DFT results

With GFN1-xTB (tight binding), we obtain for a freestanding sheet of NbS2 an electronic density of states near the Fermi level (within about 0.2 eV) of 1.478 states/eV per atom and an average in-plane Young's modulus of the sheet of 49.09 N/m.
Calculations on InPtLa [No. 189] with PBEsol yield an electronic density of states near the Fermi level (within about 0.2 eV) of 0.698 states/eV per atom.
Calculations on bcc V (+1.5% biaxial strain parallel to (110)) with PBEsol yield an electronic density of states near the Fermi level (within about 0.2 eV) of 1.725 states/eV per atom, a Fermi velocity averaged over the Fermi surface of 4.016 10⁵ m/s, a strain energy of 3.014 meV atom⁻¹ and an average of the two in-plane principal stresses (tension taken as positive) of 2.496 GPa.
With PBEsol, we obtain for TaWTiC3 [No. 156] (-1.5% biaxial strain parallel to (0001), zero out-of-plane strain) an electronic density of states near the Fermi level (within about 0.2 eV) of 0.334 states/eV per atom, a strain energy of 11.69 meV atom⁻¹ and an average of the two in-plane principal stresses (tension taken as positive) of -12.31 GPa.
Calculations on CrWN2 [Cm] with PBEsol yield an electronic density of states near the Fermi level (within about 0.2 eV) of 0.555 states/eV per atom and a Fermi velocity averaged over the Fermi surface of 3.765 10⁵ m/s.
With GFN1-xTB (tight binding), we obtain for ordered Sn0.5Si1.5GeC [No. 8] an electronic density of states near the Fermi level (within about 0.2 eV) of 0.048 states/eV per atom.
With r2SCAN, we obtain for MoWO5 [No. 38] (+2.4% biaxial strain parallel to (001)) an electronic density of states near the Fermi level (within about 0.2 eV) of 0.380 states/eV per atom, a strain energy of 23.84 meV atom⁻¹ and an average of the two in-plane principal stresses (tension taken as positive) of 11.68 GPa.
Calculations on CuSn4 [Ccce] (-1.5% biaxial strain in the (010) plane) with r2SCAN yield an electronic density of states near the Fermi level (within about 0.2 eV) of 0.401 states/eV per atom, a strain energy of 5.086 meV atom⁻¹ and an average of the two in-plane principal stresses (tension taken as positive) of -1.851 GPa.